When a Zn atom (with a share of the trapped electrons; neighbours O at 1.95, 2.03 and 2.06 Å; nearest metal In at 2.62 Å; 2.6 Å from the defect) at interstitial H (charge -1; as a hydroxyl; nearest metals Zn at 2.5 Å, Zn at 2.5 Å, Zn at 2.6 Å, Zn at 2.6 Å and In at 2.7 Å) in amorphous ternary oxide containing indium and zinc in a mole ratio of 1 to 2 is calculated with r²SCAN ΔSCF (remark: not checked against measurements; a learned potential made the glass; it may ionize in a larger cell; metals trap two of the electrons, and in HSE06 such forms are almost never as stable as charge +1; without the cell's charged background, about 0.2 eV higher per unit of positive charge), the Zn 2p binding energy relative to the average for zinc in the defect-free film is 0.05 eV.
When a Zn atom (neighbours O at 1.94, 1.96 and 2.24 Å; H at 1.61 Å; nearest metal Zn at 2.57 Å; 1.61 Å from the defect) at interstitial H (charge -1; as H on metal; nearest metals Zn at 1.6 Å, Zn at 2.0 Å, Ga at 2.5 Å, In at 3.2 Å and In at 3.2 Å) in amorphous indium gallium zinc oxide with an atomic ratio of In:Ga:Zn = 4:2:3 is calculated with HSE06 ΔSCF on r²SCAN geometries (remark: not checked against measurements; a learned potential made the glass; usually not the lowest form at this charge; without the cell's charged background, about 0.2 eV higher per unit of positive charge), the Zn 2p binding energy relative to the average for zinc in the defect-free film is -0.02 eV.
We ran r²SCAN ΔSCF on a Zn atom (neighbours O at 1.84, 1.88 and 1.97 Å; nearest metal In at 3.20 Å; 3.71 Å from the defect) at interstitial H (charge +1; as a hydroxyl; nearest metals In at 2.4 Å, In at 2.5 Å, In at 2.6 Å, In at 2.8 Å and In at 3.3 Å) in amorphous ternary oxide containing indium and zinc in a mole ratio of 5 to 1 (remark: not checked against measurements; a learned potential made the glass; without the cell's charged background, about 0.2 eV higher per unit of positive charge) and found that its Zn 2p binding energy relative to the average for zinc in the defect-free film is 0.33 eV.
When a Zn atom (with a share of the trapped electrons; neighbours O at 1.93, 2.01 and 2.22 Å; nearest metal Ga at 2.37 Å; 4.56 Å from the defect) at an O vacancy holding one H (charge -1; as H on metal; the missing O was bonded to 3 In and 1 Ga; nearest metals In at 1.8 Å, In at 2.4 Å, Ga at 2.6 Å, In at 3.5 Å and In at 3.6 Å) in amorphous indium gallium zinc oxide with an atomic ratio of In:Ga:Zn = 2:1:1 is calculated with LAK ΔSCF on r²SCAN geometries (remark: not checked against measurements; a learned potential made the glass; it may ionize in a larger cell; metals trap two of the electrons, and in HSE06 such forms are almost never as stable as charge +1; includes a lasting rearrangement of the glass; without the cell's charged background, about 0.2 eV higher per unit of positive charge), the Zn 2p binding energy relative to the average for zinc in the defect-free film is -0.28 eV.
We ran HSE06 ΔSCF on r²SCAN geometries on a Zn atom (neighbours O at 1.94, 1.95, 1.95 and 2.26 Å; nearest metal Zn at 3.15 Å; 2.22 Å from the defect) at an O vacancy (charge +2; the missing O was bonded to 2 Ga and 1 Zn; nearest metals Ga at 2.1 Å, Zn at 2.2 Å, Ga at 2.6 Å, Zn at 3.0 Å and In at 3.2 Å) in amorphous InGaZnO4 (remark: not checked against measurements; a learned potential made the glass; without the cell's charged background, about 0.2 eV higher per unit of positive charge) and found that its Zn 2p binding energy relative to the average for zinc in the defect-free film is 0.03 eV.
We ran r²SCAN ΔSCF on a Zn atom (with a share of the trapped electrons; neighbours O at 1.89, 1.92 and 2.05 Å; nearest metal Zn at 2.77 Å; 2.34 Å from the defect) at interstitial H (charge -1; as a hydroxyl; nearest metals Zn at 2.3 Å, Zn at 2.3 Å, In at 2.5 Å, Zn at 2.6 Å and Zn at 2.6 Å) in amorphous ternary oxide containing indium and zinc in a mole ratio of 1 to 5 (remark: not checked against measurements; a learned potential made the glass; it may ionize in a larger cell; metals trap two of the electrons, and in HSE06 such forms are almost never as stable as charge +1; includes a lasting rearrangement of the glass; without the cell's charged background, about 0.2 eV higher per unit of positive charge) and found that its Zn 2p binding energy relative to the average for zinc in the defect-free film is -0.41 eV.
We ran LAK ΔSCF on r²SCAN geometries on a Zn atom (neighbours O at 1.92, 1.95, 2.07 and 2.09 Å; nearest metal Ga at 2.83 Å) in amorphous ternary oxide containing gallium and zinc in a mole ratio of 2 to 1 (quenched sample no. 1, free of defects) (remark: not checked against measurements; a learned potential made the glass) and found that its Zn 2p binding energy relative to the average for zinc in the defect-free film is 0.10 eV.
When a Zn atom (neighbours O at 1.92, 1.98, 2.15, 2.22 and 2.30 Å; nearest metal Ga at 2.80 Å; 3.67 Å from the defect) at interstitial H (charge +1; as a hydroxyl; nearest metals Zn at 2.4 Å, Ga at 2.4 Å, Ga at 2.5 Å, Ga at 2.5 Å and Zn at 2.6 Å) in amorphous indium gallium zinc oxide with an atomic ratio of In:Ga:Zn = 1:3:6 is calculated with HSE06 ΔSCF on r²SCAN geometries (remark: not checked against measurements; a learned potential made the glass; includes a lasting rearrangement of the glass; without the cell's charged background, about 0.2 eV higher per unit of positive charge), the Zn 2p binding energy relative to the average for zinc in the defect-free film is -0.24 eV.
We ran HSE06 ΔSCF on a Zn atom (bonded to 1 F at 1.96 Å and 3 O at 2.02 to 2.04 Å; bonded to the added F; 2.3 Å into the amorphous InGa3Zn2O8 from the interface) at an O vacancy with added F (charge +1; 0.8 Å into the amorphous InGa3Zn2O8 from the interface) in a stack of amorphous HfO2 film on amorphous InGa3Zn2O8 (remark: atoms' shifts narrowly missed their lab check; one small model of the interface; includes a wider rearrangement of the stack) and found that its Zn 2p XPS peak shift toward higher binding energy from the average position inside the amorphous InGa3Zn2O8 before the defect is introduced is 0.69 eV.
When a Zn atom (neighbours O at 1.85, 1.92, 2.01 and 2.48 Å; nearest metal Zn at 2.98 Å; 1.92 Å from the defect) at an O vacancy (charge +2; the missing O was bonded to 3 In and 1 Zn; nearest metals Zn at 1.9 Å, In at 2.3 Å, In at 2.6 Å, In at 2.7 Å and In at 3.2 Å) in amorphous ternary oxide containing indium and zinc in a mole ratio of 2 to 1 is calculated with LAK ΔSCF on r²SCAN geometries (remark: not checked against measurements; a learned potential made the glass; without the cell's charged background, about 0.2 eV higher per unit of positive charge), the Zn 2p binding energy relative to the average for zinc in the defect-free film is 0.59 eV.
We ran LAK ΔSCF on r²SCAN geometries on a Zn atom (neighbours O at 1.94, 2.01, 2.06, 2.10 and 2.22 Å; nearest metal Zn at 2.79 Å; 2.58 Å from the defect) at interstitial H (charge +1; as a hydroxyl; nearest metals Ga at 2.5 Å, Zn at 2.6 Å, Ga at 2.8 Å, Ga at 3.4 Å and Zn at 3.5 Å) in amorphous ternary oxide containing gallium and zinc in a mole ratio of 5 to 1 (remark: not checked against measurements; a learned potential made the glass; includes a lasting rearrangement of the glass; without the cell's charged background, about 0.2 eV higher per unit of positive charge) and found that its Zn 2p binding energy relative to the average for zinc in the defect-free film is -0.18 eV.
We ran PBEsol ΔSCF on r²SCAN geometries on the zinc-bismuth pair (Zn_Si–Bi_Si) in diamond cubic elemental silicon (Fd-3m) (charge -1, atom: Zn with 3 Si at 2.32 Å and 1 Bi at 2.65 Å, part of the defect) (remark: such values missed their lab check, which had only other elements; one k-point can split like atoms by about 0.3 eV) and found that its Zn 2p BE shift referenced to the zinc-on-silicon defect with charge -2 is 0.59 eV.